{"compound": "Li₃Bi", "space_group": "P6₃/mmc", "method": "RPBE", "theoretical lowest direct bandgap [eV]": 0.831}